Simulation summary

[r²SCAN+rVV10 with HSE06 band edges] MgMoN₂(10-12)/Ga₂AsP(100) [zincblende (110)]: valence offset (film less substrate) = 1.19 eV, conduction offset (film less substrate) = 0.712 eV
[r²SCAN+rVV10 with HSE06 band edges] ZrS₂(0001)/HfS₂(0001): valence offset (film less substrate) = 0.0550 eV, conduction offset (film less substrate) = -0.120 eV
[r²SCAN+rVV10 with HSE06 band edges] BeTe(111)B/SrIn₂P₂(0001): valence offset (film less substrate) = -0.771 eV, conduction offset (film less substrate) = 0.610 eV
[r²SCAN with HSE06 band edges] Lu₃Si₅ on AlGaSb₂(110) (remark: this method failed a lab check: a barrier's change between two contacts on one III–V crystal; this method failed a lab check: a barrier's change between two nitrides or other such compounds on Si or Ge): electron barrier = 0.371 eV, hole barrier = 0.477 eV
[HSE06 with r²SCAN's spin-orbit shift] WSSe on SiH: computed lower sheet's gap = 2.91 eV, computed upper sheet's gap = 1.90 eV
[r²SCAN+rVV10 with HSE06 band edges] Ti(0001)/AlP(111)A interface (remark: this method failed a lab check: a barrier's change between two metals on one substrate): electron barrier = 0.528 eV, hole barrier = 1.74 eV
[r²SCAN+rVV10] InP(110) with a Cs₂PtCl₆(110) overlayer: work of separation = 0.342 J/m², shortest distance across = 2.09 Å, interface dipole = 0.542 eV
[r²SCAN+rVV10 with HSE06 band edges] MnPt(001)/ZnGa₂Se₄(001) interface, lattice match 2 (remark: this method failed a lab check: a barrier's change between two metals on one substrate): electron barrier = 1.57 eV, hole barrier = 0.862 eV
[r²SCAN+rVV10 with HSE06 band edges] Al(100)/RbTbSe₂(10-14) interface, lattice match 2 (remark: this method failed a lab check: a barrier's change between two metals on one substrate; 4f levels left out): electron barrier = 0.838 eV, hole barrier = 1.70 eV
[r²SCAN+rVV10] F-43m LiZnP(110) on R-3m NaInSe2(11-20), fit 2: work of separation = 1.01 J/m², shortest distance across = 2.57 Å, interface dipole = 0.204 eV
[r²SCAN with HSE06 band edges] TiN on CdTe(110) (remark: this method failed a lab check: a barrier's change between two contacts on one III–V crystal; this method failed a lab check: a barrier's change between two nitrides or other such compounds on Si or Ge): electron barrier = 0.333 eV, hole barrier = 0.910 eV
[r²SCAN+rVV10] Cu(100) with a MgCu₂(100) overlayer, lattice match 2: work of separation = 3.21 J/m², shortest distance across = 2.45 Å, contact potential = -0.327 eV